the gas-phase reaction SnH3(NEt2) → SnH3(NHEt) + C2H4 was studied in transition-state theory on ωB97M(2)//PBE0-D3(BJ) (remark: not checked against measurements), where its decadic logarithm of k∞ in s⁻¹ at a temperature of 200 °C equals -15.8, its decadic logarithm of k∞ in s⁻¹ at a temperature of 300 °C equals -10.7 and its decadic logarithm of k∞ in s⁻¹ at a temperature of 400 °C equals -7.1.
Within transition-state theory on PBE0-D3(BJ), the gas-phase reaction PH2(OiPr) → PH + iPrOH (remark: not checked against measurements; the products need a change of spin) is found to have a decadic logarithm of k∞ in s⁻¹ at a temperature of 200 °C of -15.0, a decadic logarithm of k∞ in s⁻¹ at a temperature of 300 °C of -10.0 and a decadic logarithm of k∞ in s⁻¹ at a temperature of 400 °C of -6.5.
the gas-phase reaction GeMe3(NEt2) → GeMe3(NHEt) + C2H4 was studied in transition-state theory on ωB97M(2)//PBE0-D3(BJ) (remark: not checked against measurements), where its decadic logarithm of k∞ in s⁻¹ at a temperature of 200 °C equals -15.9, its decadic logarithm of k∞ in s⁻¹ at a temperature of 300 °C equals -10.8 and its decadic logarithm of k∞ in s⁻¹ at a temperature of 400 °C equals -7.2.
the gas-phase reaction Si(NiPr2)(OMe)3 → Si(NHiPr)(OMe)3 + propene was studied in transition-state theory on ωB97M-V//PBE0-D3(BJ) (remark: not checked against measurements), where its decadic logarithm of k∞ in s⁻¹ at a temperature of 200 °C equals -19.4, its decadic logarithm of k∞ in s⁻¹ at a temperature of 300 °C equals -13.7 and its decadic logarithm of k∞ in s⁻¹ at a temperature of 400 °C equals -9.6.
the gas-phase reaction BMe2(NEtMe) → BHMe2 + MeN=CHMe was studied in transition-state theory on ωB97M-V//PBE0-D3(BJ) (remark: not checked against measurements), where its decadic logarithm of k∞ in s⁻¹ at a temperature of 200 °C equals -12.9, its decadic logarithm of k∞ in s⁻¹ at a temperature of 300 °C equals -8.3 and its decadic logarithm of k∞ in s⁻¹ at a temperature of 400 °C equals -5.1.
the gas-phase reaction Si(NHiPr)(NMe2)3 → SiH(NMe2)3 + HN=CMe2 was studied in transition-state theory on PBE0-D3(BJ) (remark: not checked against measurements), where its decadic logarithm of k∞ in s⁻¹ at a temperature of 200 °C equals -20.3, its decadic logarithm of k∞ in s⁻¹ at a temperature of 300 °C equals -14.5 and its decadic logarithm of k∞ in s⁻¹ at a temperature of 400 °C equals -10.4.
the gas-phase reaction BMe2Et → BHMe2 + C2H4 was studied in transition-state theory on r2SCAN-D4//ωB97M-V (remark: not checked against measurements; the saddle lies below the separated products), where its decadic logarithm of k∞ in s⁻¹ at a temperature of 200 °C equals -3.8, its decadic logarithm of k∞ in s⁻¹ at a temperature of 300 °C equals -0.9 and its decadic logarithm of k∞ in s⁻¹ at a temperature of 400 °C equals 1.0.
the gas-phase reaction Cd(NMe2)2 → CdH(NMe2) + MeN=CH2 was studied in transition-state theory on CCSD(T)//PBE0-D3(BJ) (remark: not checked against measurements), where its decadic logarithm of k∞ in s⁻¹ at a temperature of 200 °C equals -6.4, its decadic logarithm of k∞ in s⁻¹ at a temperature of 300 °C equals -3.0 and its decadic logarithm of k∞ in s⁻¹ at a temperature of 400 °C equals -0.5.
Within transition-state theory on CCSD(T)//PBE0-D3(BJ), the gas-phase reaction ZnH(hmds) → Zn + SiMe3(NHSiMe3) (hmds: bis(trimethylsilyl)amido) (remark: not checked against measurements) is found to have a decadic logarithm of k∞ in s⁻¹ at a temperature of 200 °C of -17.3, a decadic logarithm of k∞ in s⁻¹ at a temperature of 300 °C of -11.9 and a decadic logarithm of k∞ in s⁻¹ at a temperature of 400 °C of -8.1.
Within transition-state theory on PBE0-D3(BJ), the gas-phase reaction InH2(NEtMe) → InH3 + MeN=CHMe (remark: not checked against measurements) is found to have a decadic logarithm of k∞ in s⁻¹ at a temperature of 200 °C of -1.0, a decadic logarithm of k∞ in s⁻¹ at a temperature of 300 °C of 1.5 and a decadic logarithm of k∞ in s⁻¹ at a temperature of 400 °C of 3.3.
the gas-phase reaction PbEt2 → PbHEt + C2H4 was studied in transition-state theory on ωB97M(2)//PBE0-D3(BJ) (remark: not checked against measurements; the saddle lies below the separated products), where its decadic logarithm of k∞ in s⁻¹ at a temperature of 200 °C equals 1.6, its decadic logarithm of k∞ in s⁻¹ at a temperature of 300 °C equals 3.7 and its decadic logarithm of k∞ in s⁻¹ at a temperature of 400 °C equals 5.1.
Within transition-state theory on CCSD(T)//PBE0-D3(BJ), the gas-phase reaction Ba(NEtMe)2 → BaH(NEtMe) + MeN=CHMe (remark: not checked against measurements; the saddle lies below the separated products) is found to have a decadic logarithm of k∞ in s⁻¹ at a temperature of 200 °C of 2.3, a decadic logarithm of k∞ in s⁻¹ at a temperature of 300 °C of 5.1 and a decadic logarithm of k∞ in s⁻¹ at a temperature of 400 °C of 6.4.
Within transition-state theory on ωB97M(2)//PBE0-D3(BJ), the gas-phase reaction Sc(tBu)3 → ScH(tBu)2 + Me2C=CH2 (remark: not checked against measurements; the saddle lies below the separated products) is found to have a decadic logarithm of k∞ in s⁻¹ at a temperature of 200 °C of 5.0, a decadic logarithm of k∞ in s⁻¹ at a temperature of 300 °C of 6.5 and a decadic logarithm of k∞ in s⁻¹ at a temperature of 400 °C of 7.5.
Within transition-state theory on ωB97M-V//PBE0-D3(BJ), the gas-phase reaction Ti(nPr)Cl3 → TiHCl3 + propene (remark: not checked against measurements; the saddle lies below the separated products) is found to have a decadic logarithm of k∞ in s⁻¹ at a temperature of 200 °C of -1.0, a decadic logarithm of k∞ in s⁻¹ at a temperature of 300 °C of 1.5 and a decadic logarithm of k∞ in s⁻¹ at a temperature of 400 °C of 3.3.
the gas-phase reaction Hf(NEtMe)(OMe)3 → Hf(NHMe)(OMe)3 + C2H4 was studied in transition-state theory on r2SCAN-D4//PBE0-D3(BJ) (remark: not checked against measurements), where its decadic logarithm of k∞ in s⁻¹ at a temperature of 200 °C equals -17.1, its decadic logarithm of k∞ in s⁻¹ at a temperature of 300 °C equals -11.9 and its decadic logarithm of k∞ in s⁻¹ at a temperature of 400 °C equals -8.1.
the gas-phase reaction Si(NEtMe)(OMe)3 → Si(NHMe)(OMe)3 + C2H4 was studied in transition-state theory on r2SCAN-D4//PBE0-D3(BJ) (remark: not checked against measurements), where its decadic logarithm of k∞ in s⁻¹ at a temperature of 200 °C equals -17.9, its decadic logarithm of k∞ in s⁻¹ at a temperature of 300 °C equals -12.5 and its decadic logarithm of k∞ in s⁻¹ at a temperature of 400 °C equals -8.6.